[r2SCAN] Al4P2AsSb [Pmm2], -2% uniaxial strain along [010]: cell volume per atom = 23 A^3/atom